According to RPBE ΔSCF on r²SCAN+rVV10 geometries, a surface W atom (bonded to 10 W, and to O and C of the adsorbate; 0.1 Å above the adsorbate-free surface's top heavy atom; one of 3 alike) beside the adsorbed product of the step Ni(CO)4 → Ni(CO)3* + CO* on adsorbate-free W (110) facet (adsorbate coverage of 0.88 per nm²) (remark: its lab check passed, but had no case like this; the product may have lower forms) has a W 4f7/2 binding energy (referenced to the Fermi level, calibrated to one measured line) of 31.48 eV and a W 4f7/2 CLS relative to the substrate component of 0.09 eV.